Computed values

ZnInGaO4 (space group R3m), Pt on Ga's site, ordered model, neutral, 1 unpaired electron by PBEsol (remark: its small supercell probably lowers the symmetry) => shortest Pt–O interatomic distance 2.00 Å, bond-stretching force constant k between Pt and its nearest O neighbor 12.7 eV/Å², d(Pt–O) for the 2nd closest O atom 2.01 Å, k_stretch(Pt–O) for the 2nd closest O atom to Pt 9.7 eV/Å², 3rd shortest Pt–O interatomic distance 2.02 Å, k_stretch(Pt–O) for the 3rd nearest O 12.1 eV/Å²